Computed values

crystal, case, theory, mean Al–O distance (defect Al to 3 O neighbours) [angstrom]
α-quartz SiO₂, "substitutional aluminum on the silicon site next to substitutional gallium on the silicon site, charge -1, C1 symmetry", RPBE at r2SCAN's lattice, 1.731